Calculated properties

[GGA-PBE] Ta (Fm-3m) (remark: doubtful: the cell is unstable against strain in DFT): elastic constant C11 = 106.4 GPa, elastic constant C12 = 222.0 GPa, elastic constant C44 = 59.60 GPa
[GGA-PBEsol] AsBGaSb (No. 156) (remark: doubtful: the cell is unstable against strain in DFT): elastic constant C11 = 128.1 GPa, elastic constant C12 = 61.35 GPa, elastic constant C13 = 39.73 GPa, elastic constant C33 = 101.6 GPa, elastic constant C44 = -17.16 GPa
[PW91] face-centered cubic Mo (remark: doubtful: the cell is unstable against strain in DFT): elastic constant C11 = 113.3 GPa, elastic constant C12 = 309.0 GPa, elastic constant C44 = -21.14 GPa
[PET-OMat-S (machine-learned potential)] Pt2Re2SbSn (No. 160): elastic constant C11 = 163.2 GPa, elastic constant C12 = 173.7 GPa, elastic constant C13 = 126.8 GPa, elastic constant C33 = 132.1 GPa, elastic constant C44 = 2.47 GPa
[GFN1-xTB (tight binding)] β-Ti: elastic constant C11 = 107.8 GPa, elastic constant C12 = 153.4 GPa, elastic constant C44 = 94.01 GPa
[PET-OMat-S (machine-learned potential)] BaLa3P3S (No. 187): elastic constant C11 = 52.48 GPa, elastic constant C12 = 74.32 GPa, elastic constant C13 = 16.30 GPa, elastic constant C33 = 82.47 GPa, elastic constant C44 = 18.51 GPa
[PET-OMat-S (machine-learned potential)] Nb (No. 229): elastic constant C11 = 219.5 GPa, elastic constant C12 = 144.8 GPa, elastic constant C44 = -7.57 GPa [measured: C11 = 236 GPa (bcc, single crystal), C12 = 135 GPa (single crystal, 300 K), C44 = 28.4 GPa (bcc)]
[PET-OMat-S (machine-learned potential)] ThSn (Pm-3m) (remark: doubtful: the cell is unstable against strain in DFT): elastic constant C11 = -53.42 GPa, elastic constant C12 = 138.7 GPa, elastic constant C44 = -17.46 GPa
[SevenNet-l3i5 (machine-learned potential)] Na2InPb (F-43m): elastic constant C11 = 20.21 GPa, elastic constant C12 = 20.79 GPa, elastic constant C44 = 2.02 GPa
[PET-OMAD-S (machine-learned potential)] AsPSrZn2 (No. 99): elastic constant C11 = 106.8 GPa, elastic constant C12 = 13.32 GPa, elastic constant C13 = 34.73 GPa, elastic constant C33 = 75.42 GPa, elastic constant C44 = -6.96 GPa
[GGA-PBE] SnO2 (P42/nmc) (remark: doubtful: the cell is unstable against strain in DFT): elastic constant C11 = 237.3 GPa, elastic constant C12 = 217.7 GPa, elastic constant C13 = 71.65 GPa, elastic constant C33 = 191.1 GPa, elastic constant C44 = -4.51 GPa
[GGA-PBE] Hf3Ge3N8 (R3): elastic constant C11 = 173.4 GPa, elastic constant C12 = 114.5 GPa, elastic constant C13 = 123.9 GPa, elastic constant C33 = 244.1 GPa, elastic constant C44 = 40.11 GPa